Calculated properties

## LiHfZr<sub>2</sub> [#25]
PBEsol results
energy of formation: 0.25 eV per atom

## Si<sub>4</sub>GeC<sub>2</sub>Sn [#8]
PBEsol results
energy of formation: 0.45 eV per atom

## Nb<sub>2</sub>Se<sub>5</sub> [#55]
PBEsol results
energy of formation: -0.38 eV per atom

## NbMoS<sub>2</sub>Se<sub>2</sub> [#187]
PET-OMat-S (machine-learned potential) results
remark: doubtful: it includes the strain energy of another functional's geometry
energy of formation: -0.85 eV per atom

## AgPd2Sn [F-43m]
PBE results
energy of formation: -0.26 eV per atom

## Cu<sub>2</sub>PbSnS<sub>5</sub> [#156]
rSCAN results
remark: doubtful: it includes the strain energy of another functional's geometry
energy of formation: -0.25 eV per atom

## Ti<sub>2</sub>AuCuSi<sub>4</sub> [#115]
PBEsol results
energy of formation: -0.48 eV per atom

## TiMg [#221]
PET-OMat-S (machine-learned potential) results
energy of formation: 0.24 eV per atom

## BaCaSn<sub>2</sub>O<sub>6</sub> [#123]
PBE results
energy of formation: -2.06 eV per atom

## Na<sub>2</sub>NiO<sub>2</sub> [#71]
PBE results
energy of formation: -1.20 eV per atom

## IrPt2NiAl4 [Pmm2]
PBE results
remark: doubtful: it includes the strain energy of another functional's geometry
energy of formation: -0.82 eV per atom

## ZnAl2O4 spinel [Fd-3m]
MACE-MPA-0 (machine-learned potential) results
energy of formation: -2.78 eV per atom
measured: formation enthalpy -493.6 kcal/mol, or -3.058 eV/atom (gahnite, 298 K)